Simulation summary

## α-cristobalite SiO2(101) with 4.9 single silanols per nm², reaction O-SiH2I* + N2O → O-SiHI(OH)* + N2 (oxidant's insertion; following O-H* + SiH2I2 → O-SiH2I* + HI; the grafted Si is bonded to one O of the surface), 1.63 nm² cell
RPBE//r2SCAN+rVV10 results
remark: not checked against measurements
ΔE_ads of the pre-reaction complex (negative when bound): 0.10 eV
energy of reaction ΔE_r (reactants and products both separated): -3.64 eV
reaction energy from separated reactants to separated products at the most favorable site found: -3.74 eV
net energy change for adsorption plus surface reaction, starting from separated reactants and excluding product desorption: -3.49 eV
gaseous product desorption energy: -0.15 eV